DFT results

Calculations on orthorhombic Ba6Au3In (Amm2) with r2SCAN yield a volume of 38.9 Å³/atom. With HSE06, we obtain for monoclinic Tl4SiS4 (Cc) a calculated least direct gap of 2.83 eV. With r2SCAN, we obtain for the (100) surface of ZrSiO4 (I41/amd) a surface energy of 1.08 J/m2. Calculations on isoferroplatinum (FePt3) with r²SCAN+DMFT at 600 K with a fixed double counting, paramagnetic yield a paramagnet's gap by DMFT of 0.0 eV, a largest instantaneous local moment along one axis by DMFT of 3.02 μB and a paramagnet's largest lasting local moment along one axis by DMFT of 2.90 μB. With HSE06, we obtain for monoclinic Cu2ZnSiSe3S (Cm) a calculated least direct gap of 1.79 eV and a calculated band gap with spin-orbit coupling of 1.76 eV. With r2SCAN, we obtain for Ru2MoGa (Fm-3m) a density of 10.79 g/cm³, an energy above competing phases of 63 meV/atom, a cohesive energy of 5.44 eV/atom and a states at Fermi level of 0.54 per eV per atom. With r2SCAN, we obtain for θ-Ni2Si a density of 7.56 g/cm³, an energy above competing phases of 50 meV/atom, a cohesive energy of 5.14 eV/atom and a states at Fermi level of 0.56 per eV per atom. Measurements on it find a density of 7.91 g/cm³ (θ, hexagonal, high-temperature). Calculations on MnCo2Al4 (R-3m) with r2SCAN yield a volume of 13.2 Å³/atom. With r2SCAN, we obtain for monoclinic Fe6Ga2Al (C2/m) a magnetic moment of 1.69 μB/atom. With r²SCAN+U, we obtain for monoclinic Ge2V2O7 (C2/c) a magnetic moment of 0.00 μB/atom. With HSE06, we obtain for triclinic HfZrO4 (P-1) a calculated least direct gap of 5.47 eV. With r²SCAN+rVV10, we obtain for trigonal Hg3Te2S(01-14) (P3m1) a surface energy of 0.25 J/m2.